First-principles data

Co$_2$Pt$_2$NiAl (C2/m, monoclinic), -1.5% uniaxial strain along [001]
functional: EAM (force field)
atomic volume: 13 Å^3/atom

WOs$_2$Ga (P4/mmm, tetragonal)
functional: HSE
remark: doubtful: it includes the strain energy of another functional's geometry
E$_f$: -0.1 eV atom⁻¹

BaLuCuAlO5 (P4mm)
functional: r²SCAN
ρ$_{calc}$: 7.248 g/cm^3
average nearest-neighbor distance: 2.014 Å
cell length a: 3.770 Å
unit cell dimension c: 7.782 Å
⟨d⟩ from the Al site to its 5 NNs: 1.908 Å

BaPdAs (P-6m2)
functional: PBEsol+DMFT
largest persistent d-electron local moment in the paramagnet: 0.027 Bohr magnetons
largest unscreened (instantaneous) d-shell local moment: 0.646 Bohr magnetons
quasi-particle mass in units of the bare band mass: 1.017

Fe$_2$Pd$_9$Bi (P4/mmm, tetragonal)
functional: GGA-PBEsol
atomic volume: 15 Å^3/atom

AsVO$_4$ (I4$_1$/a, tetragonal)
functional: GGA-PBEsol
median of the energy distribution of optical transitions: 3.937 eV

Nb$_2$AlN (P6$_3$/mmc, hexagonal), +1.2% biaxial strain in the (10-10) plane
functional: MACE-MPA-0 (machine-learned potential)
strain energy: 2.667 meV/atom
average in-plane normal stress (+ tensile, − compressive): 2.525 GPa

Co$_3$Ag$_6$Sn$_2$Bi (P3m1, trigonal)
functional: r²SCAN
remark: doubtful
net spin moment: 0.3 μB per atom

Ni$_3$Al$_3$Si (R-3m, rhombohedral)
functional: GGA-PBEsol
bulk modulus B: 160 GPa

Sn$_2$ZrPbO$_6$ (P4mm, tetragonal)
functional: r²SCAN
atomic volume: 14 Å^3/atom

CO2 (Pbcn), at 1 GPa
functional: HSE06+D3
calculated minimum direct band gap: 8.416 eV

Sr$_2$MgO$_2$I$_2$ (C2/m, monoclinic)
functional: HSE
smallest first-neighbour distance of magnesium: 1.900 Å
distance from Mg to its farthest first-shell neighbor: 1.900 Å

Rb$_2$SnCl$_4$I$_2$ (I4/mmm, tetragonal)
functional: evGW0@r2SCAN
calculated minimum direct band gap: 3.939 eV
median of the energy distribution of optical transitions: 10.77 eV

FeIrNi6 (P4/mmm)
functional: GGA-PBEsol
v$_L$ (polycrystal): 5.719 km s⁻¹
transverse wave speed c$_T$ in a polycrystalline solid: 2.983 km s⁻¹
elastic Debye temperature θ$_D$: 445.9 K

ZnSiO3 (Pmma)
functional: SOGGA
electron band mass: 0.39 m_0

SiGeO4 (I-4)
functional: HSE
elastic stiffness coefficient c$_{33}$: 71.21 GPa
elastic stiffness coefficient c$_{44}$: 23.15 GPa
v$_L$ (polycrystal): 4.615 km s⁻¹
transverse wave speed c$_T$ in a polycrystalline solid: 3.012 km s⁻¹
elastic Debye temperature θ$_D$: 391.6 K